HfO2 in the polar orthorhombic Pca2_1 structure with Al replacing 6.25% and Ti replacing 3.12% of the cations, charge-balanced by vacancies on 1.56% of the O sites, zero external stress, random alloy modelled by one Hf29Al2TiO63 SQS; LDA (remark: not checked against measurements); a-axis lattice parameter: 5.170 Å; unit-cell edge b: 4.946 Å; unit-cell parameter c: 4.984 Å
AlN, layered hexagonal, buckling suppressed by constraint, Y dopant on 4.17% of cation sites, zero external stress, random alloy modelled by one Al46Y2N48 SQS; r2SCAN+rVV10 (remark: not checked against measurements); a-axis lattice parameter: 3.319 Å; unit-cell parameter c: 4.189 Å
(Ga, Ta) co-doped SrHfO3 perovskite (1 Ga and 1 Ta on Hf sites per 8 f.u.), stress-free P-1 structure, most stable ordering found, pseudocubic frame with a ≤ b ≤ c; r2SCAN+rVV10 (remark: not checked against measurements); cell length a: 4.039 Å; cell parameter along the b axis: 4.041 Å; c-axis length: 4.049 Å; volume per formula unit: 66.09 Å^3; mean interoctahedral B–X–B bond angle: 160.4 degrees; maximum angular distortion of the unit cell from 90°: 0.1 degrees
polar orthorhombic (Pca21) Hf0.5Zr0.5O2 with Y on 6.25% of the cation sites and Ta on 6.25% of the cation sites, (001) film at +2% biaxial strain, one quasi-random Hf14Zr14Y2Ta2O64 cell; LDA (remark: not checked against measurements); a-axis lattice parameter: 5.306 Å; unit-cell edge b: 5.107 Å; unit-cell parameter c: 4.958 Å
wurtzite AlN with 8.33% Sc on the cation sublattice, (0001) film, in-plane biaxial strain -3%, a single quasi-random Al44Sc4N48 configuration; r2SCAN (remark: not checked against measurements); a-axis lattice parameter: 3.051 Å; unit-cell parameter c: 5.093 Å
layered hexagonal (held flat) GaN with Sc on 41.7% of the cation sites, clamped to the wurtzite phase's (0001) plane at 0% biaxial strain, one quasi-random Ga28Sc20N48 cell; LDA (remark: not checked against measurements); a-axis lattice parameter: 3.303 Å; unit-cell parameter c: 4.702 Å
B3-type Al0.67Sc0.33N with Lu at 2.08% cation-site occupancy, zero external stress, random alloy modelled by one Al31Sc16LuN48 SQS; r2SCAN+rVV10 (remark: not checked against measurements); a-axis lattice parameter: 4.546 Å
hexagonal PtPb (No. 194); RPBE; a-axis length: 4.435 Å; c-axis length: 5.5952 Å [observed: a = 4.26, c = 5.47 Å (B8_1)]